DFT results

Compound	Symmetry	Case	Theory	Remark	Electron band mass [m0]
Cs2Rb2AuBr2Cl	P2/m	-	DFT-PBEsol	doubtful	0.63
C13H12N2O2	P-1	+1.6% biaxial strain in the (001) plane	DFT (LDA)	-	7.78
KZn2F5	Immm	-	DFT (r2SCAN)	-	0.49
BaFeSeO6	P312	-	mBEEF	-	3.30
C5H10N2Te2	C2/c	at 4 GPa	r2SCAN+D3(BJ)	-	1.18
Li2HgSiSe4	Aem2, #39	-	DFT-PBEsol	-	0.23
Cs2InSb (cesium indium antimonide)	P21/m, #11	+0.5% uniaxial strain along [010]	hybrid DFT (HSE06)	doubtful	0.62
Ba2SrMgTe4	P2/m	-	DFT (r2SCAN)	doubtful	0.40
SnSi5C6	R3	-3% uniaxial strain along [0001], other dimensions held	r2SCAN+rVV10	doubtful	0.37
InAlPAs	Pmm2, #25	-	GLLB-SC	doubtful	0.32
KLuS2 (potassium lutetium sulfide)	P63/mmc, #194	-	DFT (r2SCAN)	-	0.54
Sr4PBiS	I4mm, #107	at 2 GPa	DFT (r2SCAN)	-	0.15